Calculated properties

tetragonal tungsten disilicide, (001) slab, 15.7 Å film | GGA-PBE | E_vac − EF: 4.54 eV [experiment: WSi2 (I4/mmm): work function = 4.7 eV (300 K)]